Simulation summary

orthorhombic MoSi3C4 (Pmm2, no. 25) / PBEsol / density of states within about 0.4 eV of the Fermi energy: 0.314 states/eV per atom
Ag2Al (Cm), neutral Ag vacancy (site 3 of 4), 36-atom cell / HISS / density of states within about 0.4 eV of the Fermi energy: 0.235 states/eV per atom
trigonal BaLa2Se3 (P-3m1, no. 164), neutral La on the Ba site (La(Ba)), 24-atom host supercell / r2SCAN+D4 / density of states within about 0.4 eV of the Fermi energy: 0.533 states/eV per atom
monoclinic Ta2W2MoRu5 (P2/m, no. 10), neutral Ta-site vacancy (V(Ta)), 30-atom host supercell / HSE06 / density of states within about 0.4 eV of the Fermi energy: 0.349 states/eV per atom
rhombohedral Ti2V11 (R-3m, no. 166), neutral vanadium-site vacancy (v(V)) (6-fold site), 52-atom host supercell / HSE06 / density of states within about 0.4 eV of the Fermi energy: 0.886 states/eV per atom
orthorhombic WMoIrAg (Pmm2, no. 25), neutral Ag-site vacancy (V(Ag)) (next to 4 Ag, 2 Mo and 6 W), 32-atom host supercell / PBEsol / density of states within about 0.4 eV of the Fermi energy: 0.772 states/eV per atom
monoclinic NbSi3C4 (Pm, no. 6), neutral F in an interstitial position (F(i)), 32-atom host supercell / HSE06 / density of states within about 0.4 eV of the Fermi energy: 0.101 states/eV per atom
CoAu2Cu3Sn6 (P3m1) / r2SCAN+rVV10 / density of states within about 0.4 eV of the Fermi energy: 0.411 states/eV per atom
Ta3CrAl2C2 (P3m1) / PBEsol / density of states within about 0.4 eV of the Fermi energy: 0.459 states/eV per atom
monoclinic ScTi3Co2Ni6 (Cm, no. 8) / PBEsol / density of states within about 0.4 eV of the Fermi energy: 1.131 states/eV per atom / ScTi3Co8–ScTi3Ni8 mixing energy (R3m endmembers as reference): 4.848 meV/atom
MgRhSb (F-43m), Sn substituting for Mg, 1 in 8 / optB88-vdW / density of states within about 0.4 eV of the Fermi energy: 0.606 states/eV per atom
Ta2Mo2CN3 (P3m1), W substituting for Mo (next to 3 C and 3 N), 25% W / rVV10 / density of states within about 0.4 eV of the Fermi energy: 0.341 states/eV per atom